With HSE12+SOC, we obtain for ordered SrAuP<sub>0.5</sub>As<sub>0.5</sub> [No. 187] a volume of 23.8 Å³ per atom.
Calculations on dehydroxylated pyrophyllite (Al<sub>2</sub>Si<sub>4</sub>O<sub>11</sub>) (under biaxial strain of +2.25% in the (001) plane) with GLLB-SC yield a theoretical band gap of 8.23 eV.
With PBEsol, we obtain for NaGeAs [R3m] a formation energy of -0.27 eV per atom.
With PBEsol, we obtain for LaPt<sub>4</sub>Al<sub>3</sub> [No. 166] (under biaxial strain of +2.25% in the (11-20) plane) a volume of 17.8 Å³ per atom.
With MACE-MPA-0 (machine-learned potential), we obtain for hafnium monosilicide [No. 63] a formation energy of -0.82 eV per atom. When HfSi (Pnma) is measured, the formation enthalpy is -142 kJ/mol (298 K).
Calculations on BeCN<sub>2</sub> [No. 119] (under biaxial strain of +1.5% in the (001) plane) with r²SCAN yield a theoretical band gap of 4.20 eV.
With r²SCAN, we obtain for V4Mo3W [Fmmm] a mean distance from W to its 8 nearest neighbours of 2.658 Å.
Calculations on LaFBr<sub>2</sub> [No. 194] (using the LaFI<sub>2</sub> cell parameters) with rVV10 (remark: without LO-TO splitting) yield a highest zone-center phonon frequency of 270 cm⁻¹.
With r²SCAN, we obtain for ordered ZnS<sub>0.75</sub>Te<sub>0.125</sub>Se<sub>0.125</sub> [No. 6] a hole mass (harmonic mean over directions) of 0.456 m_e.
With PET-MAD-S 1.6 (machine-learned potential), we obtain for FrPdH [No. 63] a volume of 28.0 Å³ per atom.
With r²SCAN, we obtain for ordered Cd<sub>0.6</sub>Hg<sub>0.4</sub>Se<sub>0.6</sub>Te<sub>0.4</sub> [No. 8] a mean distance from Hg to its 4 nearest neighbours of 2.757 Å.
With r²SCAN+D3(BJ)+SOC, we obtain for Zr<sub>6</sub>WPt [No. 139] a density of states within about 0.2 eV of the Fermi level of 0.999 states/eV per atom.
With HSE06, we obtain for Pt<sub>2</sub>CuSi [No. 123] a theoretical band gap of 0.00 eV.
Calculations on In4GaAl3As8 [I-4m2] (on the lattice of In4GaAl3Sb8) with HISS+SOC (remark: doubtful: the gap is so narrow that the bands may be crossed or inverted) yield a theoretical band gap of 0.12 eV.
Calculations on CsMgAgS<sub>2</sub> [No. 67] (under biaxial strain of +3% in the (010) plane) with HSE06 yield a longest distance from S to its first shell of neighbours of 2.483 Å and a strain normal to the (010) plane of -1.702 %.
Calculations on CuSnAs2 [I-42d] with MACE-MPA-0 (machine-learned potential) yield a bulk modulus of 60 GPa.
Calculations on AuAsTe<sub>4</sub> [No. 12] (-0.75% uniaxial deformation along [100]) with PBEsol yield a lowest optical phonon at the zone centre (negative if imaginary) of 47.29 cm⁻¹.
With LDA, we obtain for Sc<sub>3</sub>AsS<sub>2</sub> [No. 164] a density of states within about 0.2 eV of the Fermi level of 0.425 states/eV per atom.
With PBEsol, we obtain for PtGe2 [Fm-3m] (remark: without LO-TO splitting) a highest zone-center phonon frequency of 171 cm⁻¹.
With HISS+SOC, we obtain for BaNiO3 [P63mc] (+2.4% uniaxial strain along [1-100]) a theoretical smallest direct gap of 3.700 eV.
Calculations on IrRuCuAl [No. 216] with r²SCAN yield an electron-phonon coupling constant λ of 0.459 and an electrons' mean free path at 300 K of 3.723 nm.
With DD-RSH-CAM, we obtain for Zn3AsCl2I [Pm] a theoretical band gap of 3.02 eV.
With PET-OMAD-S (machine-learned potential), we obtain for SnSbAs2 [Cm] a lowest optical phonon at the zone centre (negative if imaginary) of 67.37 cm⁻¹.
With vdW-DF3-opt2, we obtain for Mg2Cd2BeSe5 [Imm2] a mean electron effective mass of 0.15 electron masses.